First-principles data

At the PET-OMat-S (machine-learned potential) level, MgMnCu2S4 (space group I-42m) shows a bulk elastic modulus of 67 GPa. According to optB88-vdW, a Pd-for-Pt substitution (Pd_Pt) in intermetallic CaLaPt4 (space group F-43m) (1 of 16 replaced) (remark: doubtful: it includes the strain energy of another functional's geometry) has an energy of substitution of 0.38 eV. At the PBEsol level, intermetallic ScCrW4 (space group Cm) shows a D(E) averaged from about 0.4 eV below to about 0.4 eV above E_F of 0.747 states/eV per atom and a ΔE_mix vs. C2/m ScCr5 and C2/m ScW5 of 8.521 meV/atom. At the HSE06 level, the (110) face of intermetallic Ba5Mg (space group P4/mmm) (9.2 Å thick film) shows a calculated E_g of 0.00 eV. At the HISS level, a Sb-for-P substitution (Sb_P) in Cu2PS4 (space group I-42m) (1 of 8 replaced) (remark: doubtful: it relaxed to a cell whose proportions differ from the given one's by over 8%) shows a D(E) averaged from about 0.4 eV below to about 0.4 eV above E_F of 0.488 states/eV per atom. At the HSE06 level, a Na-for-Nb substitution (Na_Nb) in cubic NbC (1 of 16 replaced) shows an energy of substitution of 4.57 eV. According to r2SCAN+D3(BJ), the (010) face of CuSbS (space group Pnma) (4.0 Å thick film) has a surface formation energy of 0.53 J/m^2. According to HSE06, the (100) face of hafnium vanadium oxide (HfVO4) (space group Pmmm) (7.7 Å thick film) has a highest spin moment of any atom of 0.928 μ_B. At the MS1 level, an Ag-for-Pt substitution (Ag_Pt) in intermetallic LaPtPdIn (space group P-6m2) (1 of 8 replaced) shows a D(E) averaged from about 0.4 eV below to about 0.4 eV above E_F of 0.495 states/eV per atom. At the HSE06 level, a Ga-for-Sn substitution (Ga_Sn) in SnSi3CGe3 (space group R3m) (1 of 4 replaced) (remark: doubtful: it includes the strain energy of another functional's geometry) shows an energy of substitution of 0.16 eV. At the r2SCAN level, TiMo2Si3Ge3 (space group C2) shows an average bond length from Ge to its 10 closest atoms of 2.686 Å and an average bond length from Si to its 10 closest atoms of 2.685 Å. According to PBEsol, a Mn-for-Fe substitution (Mn_Fe) in NaFeS2O8 (space group C2/m) (1 of 4 replaced) (remark: not the ground state) has an energy of substitution of -0.90 eV. According to PBEsol+D3(BJ), Hg4ZnSe4Te (space group Imm2) (remark: doubtful: it includes the strain energy of another functional's geometry) has a formation energy of -0.17 eV per atom. According to r2SCAN+D3(BJ), Bi3SbS2Se4 (space group Pm) has a harmonic mean of the directional hole effective masses of 0.274 m_e, a Hill shear modulus of 20.21 GPa, a polycrystalline Young's modulus (Hill) of 50.15 GPa, a ΔE_mix vs. R-3m Bi2SSe2 and R-3m Sb2SSe2 of 0.507 meV/atom and a VRH Poisson's ratio of 0.241. According to HSE06, the (001) face of barium silver vanadium telluride (BaAgVTe3) (space group P21/m) (9.5 Å thick film) (remark: doubtful) has a calculated E_g of 0.59 eV. According to r2SCAN, an I-for-Te substitution (I_Te) (site 1 of 2) in mitrofanovite Pt3Te4 (space group R-3m) (1 of 16 replaced) has an energy of substitution of 0.55 eV.